First-principles data

transition-state theory with Eckart tunneling on ωB97M-V//ωB97X-D3(BJ) predicts that the gas-phase abstraction SiH(CH3)3 + CH3 → Si(CH3)3 + CH4 has a log10 of the fraction of collisions leading to reaction at 100 °C (high-pressure limit) of -8.4, a log10 of the fraction of collisions leading to reaction at 200 °C (high-pressure limit) of -7.4, a log10 of the fraction of collisions leading to reaction at 300 °C (high-pressure limit) of -6.8 and a log10 of the fraction of collisions leading to reaction at 400 °C (high-pressure limit) of -6.3. transition-state theory with Eckart tunneling on ωB97M-V//ωB97X-D3(BJ) predicts that the homogeneous gas reaction in which RhCl3 and SiH2I2 swap ligands to yield RhCl2I and SiH2ClI (remark: not checked against measurements; a ground state's spin is unsure; needs a change of spin, so may be far slower; overstated, as the saddle lies below the reactants) has a log10 of the ratio of the singlet-path reaction rate to the collision rate at 100 °C in the high-pressure limit of -0.1, a log10 of the ratio of the singlet-path reaction rate to the collision rate at 200 °C in the high-pressure limit of -0.9, a log10 of the ratio of the singlet-path reaction rate to the collision rate at 300 °C in the high-pressure limit of -1.7 and a log10 of the ratio of the singlet-path reaction rate to the collision rate at 400 °C in the high-pressure limit of -2.4. transition-state theory with Eckart tunneling on ωB97M-V//ωB97X-D3(BJ) gives the homogeneous gas reaction in which ZnH(C2H5) and SiH4 swap ligands to yield ZnH2 and SiH3CH2CH3 (remark: not checked against measurements) a log10 of the fraction of collisions leading to reaction at 100 °C (high-pressure limit) of -22.6, a log10 of the fraction of collisions leading to reaction at 200 °C (high-pressure limit) of -18.7, a log10 of the fraction of collisions leading to reaction at 300 °C (high-pressure limit) of -16.1 and a log10 of the fraction of collisions leading to reaction at 400 °C (high-pressure limit) of -14.3. transition-state theory with Eckart tunneling on ωB97M-V//ωB97X-D3(BJ) gives the gas-phase abstraction SiCl(CH3)3 + CH3 → Si(CH3)3 + CH3Cl a log10 of the fraction of collisions leading to reaction at 100 °C (high-pressure limit) of -26.9, a log10 of the fraction of collisions leading to reaction at 200 °C (high-pressure limit) of -22.0, a log10 of the fraction of collisions leading to reaction at 300 °C (high-pressure limit) of -18.8 and a log10 of the fraction of collisions leading to reaction at 400 °C (high-pressure limit) of -16.5. transition-state theory with Eckart tunneling on ωB97M-V//ωB97X-D3(BJ) predicts that the gas-phase ligand exchange Cu(dmap)2 + Zn(C2H5)2 → Cu(C2H5)(dmap) + Zn(C2H5)(dmap) (dmap: 1-dimethylamino-2-propoxide) (remark: not checked against measurements; overstated, as the saddle lies below the reactants) has a log10 of the fraction of collisions leading to reaction at 100 °C (high-pressure limit) of -5.6, a log10 of the fraction of collisions leading to reaction at 200 °C (high-pressure limit) of -5.1, a log10 of the fraction of collisions leading to reaction at 300 °C (high-pressure limit) of -5.4 and a log10 of the fraction of collisions leading to reaction at 400 °C (high-pressure limit) of -5.6. transition-state theory with Eckart tunneling on ωB97M-V//ωB97X-D3(BJ) predicts that the gas-phase protolysis Si(CH3)4 + CH3C(O)OH → Si(CH3)3(OC(CH3)(O)) + CH4 (remark: this method missed its lab check on rates) has a log10 of the fraction of collisions leading to reaction at 100 °C (high-pressure limit) of -28.4, a log10 of the fraction of collisions leading to reaction at 200 °C (high-pressure limit) of -23.7, a log10 of the fraction of collisions leading to reaction at 300 °C (high-pressure limit) of -20.5 and a log10 of the fraction of collisions leading to reaction at 400 °C (high-pressure limit) of -18.3. transition-state theory with Eckart tunneling on ωB97M-V//ωB97X-D3(BJ) gives the gas-phase ligand exchange Ru(acac)2(CO)2 + SiH(CH3)3 → RuH(acac)(CO)2 + Si(CH3)3(OC(CH3)(CHC(CH3)(O))) (acac: acetylacetonate) (remark: not checked against measurements; part of the path wasn't followed, so the barrier may be higher) a log10 of the fraction of collisions leading to reaction at 100 °C (high-pressure limit) of -16.7, a log10 of the fraction of collisions leading to reaction at 200 °C (high-pressure limit) of -14.5, a log10 of the fraction of collisions leading to reaction at 300 °C (high-pressure limit) of -13.0 and a log10 of the fraction of collisions leading to reaction at 400 °C (high-pressure limit) of -12.0. transition-state theory with Eckart tunneling on ωB97M-V//ωB97X-D3(BJ) gives gas-phase abstraction from Ti(CH3)Cl3 by NH2 to form Ti(CH2)Cl3 and NH3 (remark: not checked against measurements) a log10 of the fraction of collisions leading to reaction at 100 °C (high-pressure limit) of -7.0, a log10 of the fraction of collisions leading to reaction at 200 °C (high-pressure limit) of -6.4, a log10 of the fraction of collisions leading to reaction at 300 °C (high-pressure limit) of -6.0 and a log10 of the fraction of collisions leading to reaction at 400 °C (high-pressure limit) of -5.7. transition-state theory with Eckart tunneling on ωB97M-V//ωB97X-D3(BJ) predicts that the gas-phase oxidative addition CuCp + HCl → CuHCpCl (remark: this method missed its lab check on rates; needs a change of spin, so may be far slower; may be far slower at low pressure; a path in another spin may be far faster) has a log_10 P_rxn per collision (triplet PES, T = 100 °C, high-pressure limit) of -24.3, a log_10 P_rxn per collision (triplet PES, T = 200 °C, high-pressure limit) of -19.7, a log_10 P_rxn per collision (triplet PES, T = 300 °C, high-pressure limit) of -16.6 and a log_10 P_rxn per collision (triplet PES, T = 400 °C, high-pressure limit) of -14.5. transition-state theory with Eckart tunneling on ωB97M-V//ωB97X-D3(BJ) gives the gas-phase insertion NbH3Cp2 + SiCl2 → NbH2(SiHCl2)Cp2 (remark: this method missed its lab check on rates; overstated, as the saddle lies below the reactants; may be far slower at low pressure) a log10 of the fraction of collisions leading to reaction at 100 °C (high-pressure limit) of -1.6, a log10 of the fraction of collisions leading to reaction at 200 °C (high-pressure limit) of -2.5, a log10 of the fraction of collisions leading to reaction at 300 °C (high-pressure limit) of -3.1 and a log10 of the fraction of collisions leading to reaction at 400 °C (high-pressure limit) of -3.5. transition-state theory with Eckart tunneling on ωB97M-V//ωB97X-D3(BJ) predicts that the gas-phase ligand exchange BBr2CH3 + Al(CH3)3 → BBr(CH3)2 + Al(CH3)2Br (remark: not checked against measurements; overstated, as the saddle lies below the reactants) has a log10 of the fraction of collisions leading to reaction at 100 °C (high-pressure limit) of -5.2, a log10 of the fraction of collisions leading to reaction at 200 °C (high-pressure limit) of -5.4, a log10 of the fraction of collisions leading to reaction at 300 °C (high-pressure limit) of -5.4 and a log10 of the fraction of collisions leading to reaction at 400 °C (high-pressure limit) of -5.4. transition-state theory with Eckart tunneling on ωB97M-V//ωB97X-D3(BJ) gives the gas-phase abstraction ScCp2Cl + CH3 → ScCp2 + CH3Cl (remark: not checked against measurements) a log10 of the fraction of collisions leading to reaction at 100 °C (high-pressure limit) of -19.8, a log10 of the fraction of collisions leading to reaction at 200 °C (high-pressure limit) of -16.6, a log10 of the fraction of collisions leading to reaction at 300 °C (high-pressure limit) of -14.5 and a log10 of the fraction of collisions leading to reaction at 400 °C (high-pressure limit) of -13.0. transition-state theory with Eckart tunneling on ωB97M-V//ωB97X-D3(BJ) predicts that the gas-phase silylation Ni(Me-amd)2 + SiH4 → Ni(Me-amd)(SiH3) + HMe-amd (HMe-amd: N,N'-dimethylacetamidine, Me-amd: N,N'-dimethylacetamidinate) (remark: not checked against measurements; needs a change of spin, so may be far slower) has a log_10 P_rxn per collision (triplet PES, T = 100 °C, high-pressure limit) of -15.5, a log_10 P_rxn per collision (triplet PES, T = 200 °C, high-pressure limit) of -12.8, a log_10 P_rxn per collision (triplet PES, T = 300 °C, high-pressure limit) of -11.0 and a log_10 P_rxn per collision (triplet PES, T = 400 °C, high-pressure limit) of -9.6. transition-state theory with Eckart tunneling on ωB97M-V//ωB97X-D3(BJ) predicts that the oxidative addition of SiH2Cl2 to Rh(hfac)(CO)2 in the gas phase, giving Rh(SiH2Cl)(hfac)Cl(CO)2 (hfac: hexafluoroacetylacetonate) (remark: this method missed its lab check on rates; may be far slower at low pressure) has a log10 of the fraction of collisions leading to reaction at 100 °C (high-pressure limit) of -18.9, a log10 of the fraction of collisions leading to reaction at 200 °C (high-pressure limit) of -16.2, a log10 of the fraction of collisions leading to reaction at 300 °C (high-pressure limit) of -14.4 and a log10 of the fraction of collisions leading to reaction at 400 °C (high-pressure limit) of -13.1. transition-state theory with Eckart tunneling on ωB97M-V//ωB97X-D3(BJ) gives the reaction of SiH2ClF with HF to form SiH2F2 and HCl in the gas phase (remark: this method missed its lab check on rates) a log10 of the fraction of collisions leading to reaction at 100 °C (high-pressure limit) of -16.5, a log10 of the fraction of collisions leading to reaction at 200 °C (high-pressure limit) of -13.9, a log10 of the fraction of collisions leading to reaction at 300 °C (high-pressure limit) of -12.1 and a log10 of the fraction of collisions leading to reaction at 400 °C (high-pressure limit) of -10.9. transition-state theory with Eckart tunneling on ωB97M-V//ωB97X-D3(BJ) predicts that the oxo-transfer reaction Pt(CH3)2(CO) + N2O → PtO(CH3)2(CO) + N2 in the gas phase (remark: this method missed its lab check on rates; a lower saddle may exist; a far lower saddle may exist) has a log10 of the fraction of collisions leading to reaction at 100 °C (high-pressure limit) of -23.0, a log10 of the fraction of collisions leading to reaction at 200 °C (high-pressure limit) of -18.9, a log10 of the fraction of collisions leading to reaction at 300 °C (high-pressure limit) of -16.2 and a log10 of the fraction of collisions leading to reaction at 400 °C (high-pressure limit) of -14.3. transition-state theory with Eckart tunneling on ωB97M-V//ωB97X-D3(BJ) predicts that the reaction of SnHCl with H2 to form SnH2 and HCl in the gas phase (remark: this method missed its lab check on rates) has a log10 of the fraction of collisions leading to reaction at 100 °C (high-pressure limit) of -18.7, a log10 of the fraction of collisions leading to reaction at 200 °C (high-pressure limit) of -15.4, a log10 of the fraction of collisions leading to reaction at 300 °C (high-pressure limit) of -13.2 and a log10 of the fraction of collisions leading to reaction at 400 °C (high-pressure limit) of -11.7. transition-state theory with Eckart tunneling on ωB97M-V//ωB97X-D3(BJ) (ωB97X-V for some structures) gives the homogeneous gas reaction W(CH3)6 + SiF2 → W(SiF2CH3)(CH3)5 (bond insertion) (remark: this method missed its lab check on rates; overstated, as the saddle lies below the reactants; may be far slower at low pressure) a log10 of the fraction of collisions leading to reaction at 100 °C (high-pressure limit) of -6.0, a log10 of the fraction of collisions leading to reaction at 200 °C (high-pressure limit) of -5.9, a log10 of the fraction of collisions leading to reaction at 300 °C (high-pressure limit) of -5.9 and a log10 of the fraction of collisions leading to reaction at 400 °C (high-pressure limit) of -5.8. transition-state theory with Eckart tunneling on ωB97M-V//ωB97X-D3(BJ) predicts that the gas-phase ligand exchange HfF4 + SiCl(CH3)3 → HfClF3 + SiF(CH3)3 (remark: not checked against measurements) has a log10 of the fraction of collisions leading to reaction at 100 °C (high-pressure limit) of -8.8, a log10 of the fraction of collisions leading to reaction at 200 °C (high-pressure limit) of -8.0, a log10 of the fraction of collisions leading to reaction at 300 °C (high-pressure limit) of -7.5 and a log10 of the fraction of collisions leading to reaction at 400 °C (high-pressure limit) of -7.1. transition-state theory with Eckart tunneling on ωB97M-V//ωB97X-D3(BJ) gives the gas-phase ligand transfer SiH[N(CH3)2]3 + GeH4 → SiH2[N(CH3)2]2 + GeH3N(CH3)2 (remark: not checked against measurements) a log10 of the fraction of collisions leading to reaction at 100 °C (high-pressure limit) of -24.6, a log10 of the fraction of collisions leading to reaction at 200 °C (high-pressure limit) of -20.5, a log10 of the fraction of collisions leading to reaction at 300 °C (high-pressure limit) of -17.8 and a log10 of the fraction of collisions leading to reaction at 400 °C (high-pressure limit) of -15.9. transition-state theory with Eckart tunneling on ωB97M-V//ωB97X-D3(BJ) predicts that the reaction of SiH3OCH3 with H2 to form SiH4 and CH3OH in the gas phase (remark: this method missed its lab check on rates) has a log10 of the fraction of collisions leading to reaction at 100 °C (high-pressure limit) of -32.6, a log10 of the fraction of collisions leading to reaction at 200 °C (high-pressure limit) of -26.5, a log10 of the fraction of collisions leading to reaction at 300 °C (high-pressure limit) of -22.5 and a log10 of the fraction of collisions leading to reaction at 400 °C (high-pressure limit) of -19.6. transition-state theory with Eckart tunneling on ωB97M-V//ωB97X-D3(BJ) predicts that the gas-phase protolysis Zr(OH)2Cl2 + H2O → Zr(OH)3Cl + HCl (remark: this method missed its lab check on rates) has a log10 of the fraction of collisions leading to reaction at 100 °C (high-pressure limit) of -7.1, a log10 of the fraction of collisions leading to reaction at 200 °C (high-pressure limit) of -6.5, a log10 of the fraction of collisions leading to reaction at 300 °C (high-pressure limit) of -6.0 and a log10 of the fraction of collisions leading to reaction at 400 °C (high-pressure limit) of -5.7. transition-state theory with Eckart tunneling on ωB97M-V//ωB97X-D3(BJ) predicts that the gas-phase reaction of Hf(N(CH3)2)4 with SiH2Cl2 to form Hf(N(CH3)2)3(SiHCl2) and HN(CH3)2 (remark: not checked against measurements; part of the path wasn't followed, so the barrier may be higher) has a log10 of the fraction of collisions leading to reaction at 100 °C (high-pressure limit) of -15.6, a log10 of the fraction of collisions leading to reaction at 200 °C (high-pressure limit) of -13.6, a log10 of the fraction of collisions leading to reaction at 300 °C (high-pressure limit) of -12.2 and a log10 of the fraction of collisions leading to reaction at 400 °C (high-pressure limit) of -11.3. transition-state theory with Eckart tunneling on ωB97M-V//ωB97X-D3(BJ) gives Ti(CH3)Cl3 + (CH3)2NNH2 → Ti(CH3N(CH3)NH)(CH3)Cl2 + HCl (protonolysis, gas phase) (remark: this method missed its lab check on rates) a log10 of the fraction of collisions leading to reaction at 100 °C (high-pressure limit) of -9.7, a log10 of the fraction of collisions leading to reaction at 200 °C (high-pressure limit) of -9.0, a log10 of the fraction of collisions leading to reaction at 300 °C (high-pressure limit) of -8.6 and a log10 of the fraction of collisions leading to reaction at 400 °C (high-pressure limit) of -8.2.